We ran r2SCAN+rVV10 on the reaction Hf* + 4 F* + 4 Hacac(g) → Hf vacancy + Hf(acac)4(g) + 4 HF(g) at a top Hf atom (originally bonded to 6 F; already out on the surface, 6.3 Å from its lattice site) on surface-fluorinated monoclinic HfO2(-111) (F coverage: 18.3 atoms/nm²) (reconstructed surface, 1.31 nm² cell) (remark: this method missed its lab check on which materials etch; the surface has many rebuilt forms, and lower ones may exist; the surface is metastable, as it has a lower form) and found that its overall energy of reaction per atom etched is 2.55 eV.

We ran ωB97M-V//r2SCAN+rVV10 on the reaction Al* + 3 F* + 2 CH3COOH(g) → Al vacancy + AlF(CH3COO)2(g) + 2 HF(g) at a top Al atom (originally bonded to 5 F) on five-coordinate site of α-AlF3(01-12) (simulation cell with a 1.92 nm² cross-section parallel to the surface) (remark: r2SCAN+rVV10 missed its lab check on which materials etch) and found that its overall energy of reaction per atom etched is 5.04 eV.